Simulation summary

[HSE06+D3(BJ)] an O dangling bond (backed by two Al) with added H near the interface of amorphous Al2O3 on monolayer MoS2, 1.3 Å into the amorphous Al2O3 from interface 1 (remark: one site in one model; the defect moves or rebonds away from this site; a lower structure may be missing; not checked against measurements): binding energy (positive if bound) relative to interstitial H 6.5 Å into the amorphous Al2O3 (Fermi level at mid-gap of monolayer MoS2) = 1.25 eV, binding energy (positive if bound) relative to interstitial H 6.5 Å into the amorphous Al2O3 (Fermi level at the CBM of monolayer MoS2) = 1.25 eV